Computed values

At the HISS level, antisite Ga on the N sublattice in wurtzite gallium(III) nitride (overall spin moment 1 μB when the defect charge is -1, 0 μB when it is -2) (remark: this method missed its lab check) shows a charge-state transition level (−1/−2) referenced to the VBM of 3.58 eV and a charge-state transition level (−1/−2) under the CBM of 0.48 eV.
At the DD-RSH-CAM level, Hf on the Al site in CuAu-ordered Ga₀.₅Al₀.₅As (ordered alloy) (remark: spin-orbit coupling matters here, and is left out; less sure for a partly filled d or f shell; this method missed its lab check) shows a charge-state transition level (+1/0) referenced to the VBM of 1.50 eV and a charge-state transition level (+1/0) under the CBM of 0.53 eV.
At the DD-RSH-CAM level, interstitial Cr in 2H-tungsten(IV) selenide (remark: a lower state may be missing; a less sure level; may be too deep; less sure for a partly filled d or f shell; this method missed its lab check) shows a charge-state transition level (+1/0) referenced to the VBM of 1.49 eV and a charge-state transition level (+1/0) under the CBM of 0.02 eV.
At the DFT-r2SCAN level, Hg on the Zr site in m-zirconium oxide (net spin moment: 0 μB for charge 0, 1 μB for charge -1, metastable defect configuration for charge -1) (remark: one charge is never the lowest (negative U); this method missed its lab check) shows a charge-state transition level (0/−1) referenced to the VBM of 0.35 eV and a charge-state transition level (0/−1) under the CBM of 3.80 eV.